Simulation summary

CdInSbS (11-20) surface (space group R3m, No. 160), 8.8 Å slab; PBEsol; ionisation energy 5.13 eV
Y8Ge5S (space group I-4, No. 82), neutral Y vacancy (VY) (3-fold site), vs. pure elements, 28 atoms/cell; PBEsol; defect formation enthalpy ΔH_f 2.16 eV
Y6CSe5 (010) surface (space group C2/m, No. 12), 5.9 Å slab; HSE06 (remark: doubtful: it includes the strain energy of another functional's geometry); surface energy σ 0.84 J m⁻²
Rb2SrSn2Se4 (space group C2/m, No. 12); PET-OMat-S (machine-learned potential); enthalpy of formation -1.07 eV/atom
La3Zn2Ga (space group P4/mmm, No. 123), Li at the Zn position (LiZn), substituted fraction x = 1/8; MACE-MPA-0 (machine-learned potential); substitution energy 0.65 eV
Ti4TaN4 (space group I4/m, No. 87), neutral N vacancy (VN), supercell size: 36 atoms; HSE06; electronic DOS in a window of about ±0.4 eV centered on the Fermi energy 0.340 states/eV per atom
La8Al2Sb2Se3S (space group C2/m); MACE-MPA-0 (machine-learned potential); modulus of rigidity (Hill average) 25.10 GPa; Young's modulus (Voigt–Reuss–Hill average) 65.24 GPa; enthalpy of mixing ΔH_mix from the P2/m end members La4AlSbSe2 and La4AlSbS2 1.884 meV/atom; Voigt-Reuss-Hill Poisson ratio ν_VRH 0.300; longitudinal wave velocity of the polycrystalline aggregate 3.945 km/s; S-wave velocity of the polycrystalline material 2.110 km/s
HoIn3 (space group Pm-3m), (111) surface, 5.3 Å film; PBEsol+SOC; magnetic moment 0.84 Bohr magnetons per atom
Ba4Ta2O9 (space group P63/m, No. 176), P at the O position (PO) (4-fold site), substituted fraction x = 1/18; MACE-MPA-0 (machine-learned potential); substitution energy 4.79 eV
BaPtZn3 (100) surface (space group I4mm, No. 107), 8.8 Å slab; LDA (remark: doubtful: the cells may differ in a second way, such as a distortion that only some of them made, so their differences needn't come from the stated change); workfunction 1.78 eV
FeSb2 (010) surface (space group Pnnm, No. 58), 12.9 Å slab; PBEsol (remark: doubtful); electronic DOS in a window of about ±0.2 eV centered on the Fermi energy 0.742 states/eV per atom; spin polarization P close to the Fermi level -16.38 %; largest atomic spin magnetic moment 1.702 μ_B
FeOsIn6 (space group Pmn21, No. 31); HSE06; calculated band gap 0.83 eV
Li2MgTiO4 (space group I-4m2), (100) surface, 4.0 Å film; r2SCAN; surface energy σ 0.73 J m⁻²
TmH3 (space group P63/mmc, No. 194), Sr at the Tm position (SrTm), substituted fraction x = 1/6; r2SCAN (remark: doubtful); electronic DOS in a window of about ±0.4 eV centered on the Fermi energy 0.110 states/eV per atom
Rh3Co7 (space group Cm), Pt substituting for Rh (next to 10 Co and 2 Rh), 1 in 9; BEEF-vdW; electronic DOS in a window of about ±0.4 eV centered on the Fermi energy 1.085 states/eV per atom; spin polarization P close to the Fermi level -37.10 %; total magnetic moment per cell 42.28 μ_B; largest atomic spin magnetic moment 1.834 μ_B
Cs2AsF5 (space group I4mm, No. 107); SevenNet-0+D3(BJ) (machine-learned potential); enthalpy of formation -2.53 eV/atom
Cs4RuO4 (001) surface (space group I4/m, No. 87), 5.9 Å slab; PBEsol (remark: not the ground state); largest atomic spin magnetic moment 1.053 μ_B
SrPtPdO6 (space group P312); r2SCAN; volume per atom 14.0 Å³/atom
Sc6WSb2 (space group P-62m, No. 189); HSE06; calculated band gap 0.00 eV
LaZrGe (space group P4/nmm, No. 129); PBEsol; electronic DOS in a window of about ±0.4 eV centered on the Fermi energy 1.202 states/eV per atom
LiBaGaP2 (100) surface (space group C2/m, No. 12), 10.8 Å slab; HISS+SOC; calculated minimum direct band gap 1.472 eV
chalcopyrite-type CuPN2, Cr at the P position (CrP), substituted fraction x = 1/8; PBEsol; total magnetic moment per cell 1 μ_B; largest atomic spin magnetic moment 0.999 μ_B
SrZnF4 (space group I41/a), (001) surface, 5.8 Å film; HSE06; surface energy σ 0.43 J m⁻²
SnPt2O6, neutral Pt vacancy in a sheet, 27-atom cell, from the pure elements; SevenNet-0 (machine-learned potential); defect formation enthalpy ΔH_f 3.37 eV
BaCaNi2Si2 (space group P4mm, No. 99); HSE06; electronic DOS in a window of about ±0.4 eV centered on the Fermi energy 0.542 states/eV per atom
Ba2Au3 (space group R-3m, No. 166); r2SCAN; unit cell dimension a 4.816 angstrom; cell length c 23.95 angstrom
Sr3In2As4 (space group C2/m); r2SCAN; harmonic mean of the directional hole effective masses 0.427 mₑ
SrAg2Te2 (space group P-3m1, No. 164), neutral Ag vacancy (VAg), vs. pure elements, 45 atoms/cell; HSE06 (remark: doubtful: it includes the strain energy of another functional's geometry); defect formation enthalpy ΔH_f 0.88 eV
In2Ga2P3As (space group Cm), Pb substituting for In (next to 4 P), 1 in 8; DD-r2SCANH (remark: doubtful: a missing or small moment may come from starting with too little spin, or none); total magnetic moment per cell 0.000 μ_B; largest atomic spin magnetic moment 0.000 μ_B
Zr2TaSe5Te (space group Cm, No. 8), isolated sheet, 2 ML; optPBE-vdW (remark: doubtful); workfunction 5.13 eV
ZrIBr2 (space group Amm2, No. 38), Se at the Br position (SeBr) (site 1 of 3), substituted fraction x = 1/16; rVV10; substitution energy 0.39 eV
cubic BN, neutral B vacancy (VB), supercell size: 54 atoms; r2SCAN; total magnetic moment per cell 3.001 μ_B; largest atomic spin magnetic moment 0.480 μ_B